Computed values

G0W0@ωB97X-D3(BJ)//ωB97X-D3(BJ) predicts that gaseous CFI3 (name: fluorotriiodomethane) (remark: not checked against measurements) has a binding energy of occupied level 8 counted down from the HOMO, degenerate levels counted once of 20.3 eV, a binding energy of occupied level 9 counted down from the HOMO, degenerate levels counted once of 21.9 eV, a binding energy of occupied level 10 counted down from the HOMO, degenerate levels counted once of 24.6 eV and a binding energy of occupied level 11 counted down from the HOMO, degenerate levels counted once of 38.9 eV. HSE06-D3(BJ)//r²SCAN+rVV10 gives the reaction Sn* + 4 F* + 2 NH3(g) → Sn vacancy + SnF2(NH2)2(g) + 2 HF(g) at a top Sn atom (originally bonded to 5 O and 1 F) on fluorinated rutile SnO2(110), with 9.3 F per nm² (1.29 nm² cell) (remark: r2SCAN+rVV10 missed its lab check on which materials etch; sensitive to the slab's thickness) an overall energy of reaction per atom etched of 6.35 eV. LAK on r²SCAN geometries predicts that an O atom (bonded to 3 Ga; 2.53 Å from the defect) at an O vacancy holding two H (charge +2; as one H on metal and a hydroxyl; the missing O was bonded to 2 Ga and 1 Zn; nearest metals Ga at 1.9 Å, Ga at 2.2 Å, Zn at 2.6 Å, Ga at 3.0 Å and Ga at 3.6 Å) in amorphous InGaZnO_x (In/Ga/Zn molar ratio 1/4/1) (remark: such values missed their lab check; a learned potential made the glass) has an electric quadrupole coupling constant C_Q of the O-17 nucleus of 5.59 MHz. DFT-r2SCAN predicts that Tc at the Zr position in monoclinic ZrO2 (net spin 2 μB at charge +1 and 3 μB at charge 0) (remark: this method missed its lab check) has an E(+/0) - E_VBM of 1.48 eV and an E_CBM - E(+/0) of 2.67 eV. r²SCAN+rVV10 gives the reaction Si-N + CH3OH → Si-OCH3 + H-N of one molecule with one Si-N bond in Si2N2O (amorphous) (at one 1.73 Å bond picked for a low transition state, with the attacked Si bonded to 1 O and 3 N, and the leaving N to 3 Si at angles of 93° and 156° to the bond, with the molecule beside it, before it reacts) (remark: a learned potential made the glass; other bonds change too) a net Bader charge of the silicon atom under attack of 3.09 e, an atoms-in-molecules (AIM) net charge of the leaving nitrogen of -2.31 e, a Bader charge of the molecule-derived O of -1.32 e and a Bader charge on the transferred H atom of 0.65 e. r²SCAN+rVV10 predicts that the reaction O-AlMeCl* + N2O → O-AlCl(OMe)* + N2 (oxidant's insertion; following O-H* + AlMe2Cl → O-AlMeCl* + CH4; the grafted Al is bonded to one O and one OH of the surface) on α-cristobalite SiO2(101) with a single-silanol surface concentration of 4.9 × 10¹⁴ cm⁻² (1.63 nm² cell) has an outward dipole of the supercell after the reaction and removal of any gaseous by-product, minus that of the pre-reaction surface of 0.12 e Å. DD-RSH-CAM predicts that Ru on Si's site in HfSiO4 in I41/amd has a d_NN(Ru–O) at q = -4 of 1.97 Å and a distance of the Ru atom from the lattice site, charge -4 of 0.74 Å. ωB97M-V/C-PCM//B3LYP-D4 predicts that the two-HF pathway for Si–N cleavage in the Si(CH2SiH3)(OH)2-NHSiH3 model of SiCN in aqueous solution (3 further explicit waters, etchant at 1 mol/L, its parts already together, associative path) (remark: this method missed its lab check; the change with temperature is unreliable; ωB97M-V's Si-N barriers are far below those from measured etch rates) has a log₁₀(k_TST/s⁻¹) per bond (80 °C, [preassociated etchant] = 1 M) of 4.7. RPBE on rescaled rev-vdW-DF2 geometries gives substitutional Rh on one Si site 1.9 Å below the Si-terminated TaSi2(10-12) surface (remark: the same calculation in rev-vdW-DF2 missed its lab check on pure metals) a reaction energy ΔE for host + Rh(s) → Rh-substituted host + Si(s) of 0.67 eV and an E_segr from a like site at 4.2 Å depth to this site (negative if exothermic) of -0.39 eV. RPBE on rescaled r²SCAN geometries gives P migration by the interstitial mechanism in CoSi in P213 (at rest P takes a site of Si and pushes that atom out) (remark: not checked against measurements; the barrier for three-dimensional diffusion is at rougher settings; one hop wasn't confirmed by a DFT saddle, so a barrier may be higher; reaching this path from the most stable site may cost more) an E_m (3D diffusion, without ZPE) of 0.68 eV and a 3D diffusion barrier with r2SCAN zero-point correction of 0.67 eV. rev-vdW-DF2 gives SiH3SiH2SiH2(ads) on (Ni,Si)-terminated NiSi(111) with CH2CHCH2(ads) already present at 1.7 nm⁻² (1.16 nm² cell) (remark: this method missed its lab check on clean surfaces) an E_form using SiH4 gas and H2 gas as references of -1.10 eV and a change in adsorption energy relative to the clean surface (positive = weaker binding) of -0.04 eV. r²SCAN+rVV10//rev-vdW-DF2 predicts that the reaction Mo(HBr)(NH)Br3* → Mo(NH)Br3* + HBr* on Mo/N-terminated β-Mo2N(001) (remark: this method puts whole depositions too far uphill; the program warned about an electronic state) has a ΔE_r (each adsorbed species calculated separately) of -0.09 eV. rev-vdW-DF2 predicts that monolayer PtSe2 on a polar monolayer of α-In2Se3-type In2Te3 (2×2 on √3×√3 cells, rotated by 30°, the polar layer strained to fit, the polar layer's dipole towards PtSe2, which lies on its fourfold side) (remark: not checked against measurements) has an energy of the PtSe2 conduction band minimum minus that of the polar layer of -0.353 eV and an E_CBM(PtSe2) − E_vac(below the polar layer) of -5.200 eV. r²SCAN+rVV10 predicts that the etch step *HfCl + HCl(g) → *HfCl-Cl + H (on 1 O), where Cl is shared with Hf (HCl splitting its H-Cl bond; once the site has reacted with 1 HCl) on bare monoclinic HfO2(001) (1.06 nm² cell) (remark: not checked against measurements; the surface is metastable, as it has a lower form) has a reactant adsorption energy before reaction (negative means binding) of -0.30 eV and an energy of the product relative to the separated reactants of -1.12 eV. HSE06 on r²SCAN geometries predicts that an O atom (bonded to 4 In; 3.69 Å from the defect) at interstitial H (charge +1; as a hydroxyl; nearest metals In at 2.6 Å, In at 2.7 Å, In at 2.8 Å, In at 2.9 Å and In at 2.9 Å) in amorphous In2O3 (remark: such values missed their lab check; a learned potential made the glass) has an electric quadrupole coupling constant C_Q of the O-17 nucleus of -2.21 MHz. DFT (LDA) gives P42/nmc tetragonal Hf0.5Zr0.5O2, Eu on 12.5% of cation sites, compensating O vacancies on 3.12% of O sites (stress-free, one quasi-random Hf14Zr14Eu4O62 cell) (remark: not checked against measurements; the tetragonal cell is distorted, and is tetragonal only on average; nearer to cubic than to tetragonal; 4f levels left out) a computed VBM–CBM gap (counting any defect levels) of 3.93 eV.